{"formula": "Mg4ScNbO8", "sg": "I-4, #82", "case": "cell parameters taken from Mg4AlNbO8", "xc": "GGA-PBE", "mean nearest-neighbour (NN) spacing [Å]": 1.896, "average nearest-neighbor distance at the 4-coordinate Sc site [Å]": 1.963}
{"formula": "TiWO5", "sg": "Pmn21", "case": "+1.2% shear strain between [100] and [001]", "xc": "GGA-PBEsol", "mean nearest-neighbour (NN) spacing [Å]": 1.809, "shortest Ti–X distance (X in the first shell) [Å]": 1.697, "longest Ti–neighbour distance in the first coordination sphere [Å]": 1.697}
{"formula": "LaNi2", "sg": "Fd-3m", "case": "on the lattice of ZrNi2", "xc": "GGA-PBE", "mean nearest-neighbour (NN) spacing [Å]": 2.606, "average nearest-neighbor distance at the 16-coordinate La site [Å]": 2.922}
{"formula": "RuCoPd2Si8", "sg": "P4mm, #99", "case": "+3% biaxial strain parallel to (001), zero out-of-plane strain", "xc": "GGA-PBEsol", "mean nearest-neighbour (NN) spacing [Å]": 2.432, "shortest Si–X distance (X in the first shell) [Å]": 2.329, "longest Si–neighbour distance in the first coordination sphere [Å]": 2.924}
{"formula": "MoSSe", "case": "ultrathin sheet", "xc": "LDA", "mean nearest-neighbour (NN) spacing [Å]": 2.431, "thickness t measured between outermost atomic centres [Å]": 3.326, "a [Å]": 3.131, "average nearest-neighbor distance at the 6-coordinate Mo site [Å]": 2.458}
{"formula": "InAlSb2", "sg": "P-4m2", "case": "+4.5% shear strain between [001] and [110]", "xc": "LDA", "mean nearest-neighbour (NN) spacing [Å]": 2.683, "shortest In–X distance (X in the first shell) [Å]": 2.769, "longest In–neighbour distance in the first coordination sphere [Å]": 2.795}
{"formula": "hexagonal tungsten silicide", "case": "-4.5% biaxial strain parallel to (0001), zero out-of-plane strain", "xc": "GGA-PBE", "mean nearest-neighbour (NN) spacing [Å]": 2.511, "shortest Si–X distance (X in the first shell) [Å]": 2.500, "longest Si–neighbour distance in the first coordination sphere [Å]": 2.565}
{"formula": "Li3AsO4 (trilithium arsenate)", "sg": "I4/mmm, #139", "case": "cell parameters taken from Li3TaO4", "xc": "GGA-PBEsol", "mean nearest-neighbour (NN) spacing [Å]": 1.940, "average nearest-neighbor distance at the 6-coordinate As site [Å]": 1.944}